Computed values

Pd at the Σ17 (410)[001] symmetric tilt grain boundary in fcc Cu, one solute atom per 0.79 nm² / r2SCAN meta-GGA (remark: this method missed its lab check) / solute segregation energy to the lowest-energy site from a substitutional site in bulk Cu (negative if bound): -0.51 eV
Ti at the coincidence interface of Cu(111) with two sheets of 2H-MoS2, 1 solute per 1.04 nm², 19:12 surface unit cell match, twist angle 6.6°, MoS<sub>2</sub> strain -0.2% and -0.2% / rev-vdW-DF2 (remark: not checked against measurements; an idealized interface, with no sites tried inside the MoS2) / solute segregation energy to the lowest-energy site from a substitutional site in bulk Cu (negative if bound): -0.49 eV